With WC, we obtain for a (1 1 0)-oriented surface of In2NP (Pmc21, orthorhombic) (film thickness 6.6 Å) a calculated band gap of 1.07 eV.
Calculations on Co2ZrSi2 (I4/mmm, tetragonal) with GGA-PBEsol yield a formation energy per atom of -0.87 eV atom⁻¹.
With r²SCAN, we obtain for V(Al)^{×} (site 1 of 2) in Al2TaNbO8 (Cm, monoclinic) (36 atoms/cell) a total magnetic moment per cell of 3 μ_B and a maximum spin magnetic moment on a single atom of 0.666 μ_B.
Measurements on HfO2 (monoclinic, P21/c) find a band gap of 5.7 eV. Calculations on o-hafnium oxide (Pca21, orthorhombic) with HSE06@PBE yield a calculated band gap of 6.27 eV.
With r²SCAN, we obtain for Sb(Sn) (next to 4 Ge) in Sn2SiGe3 (P3m1, trigonal) (1-in-8 replacement) a density of states within about 0.4 eV of the Fermi energy of 0.143 states/eV per atom.
With r²SCAN, we obtain for InGa2Al2Sb5 (R3m, rhombohedral) a formation energy per atom of -0.23 eV atom⁻¹.
With WC, we obtain for a (0001)-oriented surface of corundum-type vanadium sesquioxide (film thickness 7.2 Å) (remark: doubtful: it includes the strain energy of another functional's geometry) a surface energy of 1.78 J/m^2.
Calculations on a (0 1 0)-oriented surface of gudmundite (FeSbS) (film thickness 11.7 Å) with GGA-PBEsol (remark: doubtful) yield a mean distance to the closest neighbouring atom of 2.264 angstrom, a slab thickness between the outermost nuclei of 10.58 angstrom and a shortest interatomic distance d_min of 2.106 angstrom.
With LDA+SOC, we obtain for In2Te5 (I4/m) an average electron effective mass of 0.30 m_e.
With WC, we obtain for AlGa5P6 (P31m) (remark: doubtful: it includes the strain energy of another functional's geometry) a mixing energy relative to GaP and AlP in the P63mc structure of 1.343 meV/atom.
With r²SCAN, we obtain for TiTaRu2 (P4/mmm) a density of states within about 0.2 eV of the Fermi energy of 0.709 states/eV per atom and an average Fermi velocity of 3.438 10⁵ m/s.
With GGA-PBE, we obtain for a (11-20)-oriented surface of ordered Sc0.75In0.25N (R-3m, rhombohedral) (film thickness 6.5 Å) a calculated lowest direct bandgap of 1.066 eV.
Calculations on the (110) surface of RuFe2Ni (P4/mmm) (8.4 Å film) with PET-OMat-S (machine-learned potential) yield a surface energy of 2.06 J/m^2.
Calculations on the (100) surface of C54 TiGe2 (Fddd) (8.7 Å film) with LDA yield a work function φ of 4.25 eV.
Calculations on the (100) surface of MnP (Pnma) (10.3 Å film) with LDA yield a magnetization M of 0.88 Bohr magnetons per atom.
With r²SCAN, we obtain for L21 ScCu2In a density of states within about 0.4 eV of the Fermi energy of 0.332 states/eV per atom.
With GGA-PBEsol, we obtain for a (1 1 0)-oriented surface of MoNi (P4/mmm, tetragonal) (film thickness 5.5 Å) a density of states within about 0.2 eV of the Fermi energy of 1.244 states/eV per atom.
With PET-OMat-S (machine-learned potential), we obtain for a (0 1 0)-oriented surface of CoNiGeSi (Pmc21, orthorhombic) (film thickness 5.9 Å) a surface energy of 1.88 J/m^2.
With HSE06@PBE, we obtain for Hg3AsSe3SI (P63mc, hexagonal) a calculated lowest direct bandgap of 2.151 eV.
Calculations on Te(W)^{×} in WMoSe2Te2 (P-6m2, hexagonal) (24 atoms/cell) with PBE0@PBE yield a calculated occupied-unoccupied gap of 0.789 eV.
Calculations on Mg2SnGeO6 (R3, rhombohedral) with r²SCAN yield a calculated largest gap near EF of 3.595 eV and a calculated occupied-unoccupied gap of 3.595 eV.
Calculations on a (0001)-oriented surface of NbMo2 (P-3m1, trigonal) (film thickness 5.6 Å) with GGA-PBE yield a work function φ of 3.78 eV.
Calculations on a nanosheet of HfSSe (P21/m, monoclinic) (2L) with r²SCAN+D3(BJ) yield an electron affinity of 5.02 eV.
Calculations on a (1 0 0)-oriented surface of TiSe (titanium monoselenide) (Pnma, orthorhombic) (film thickness 9.6 Å) with LDA (remark: doubtful: the cells may differ in a second way, such as a distortion that only some of them made, so their differences needn't come from the stated change) yield a density of states within about 0.2 eV of the Fermi energy of 0.805 states/eV per atom.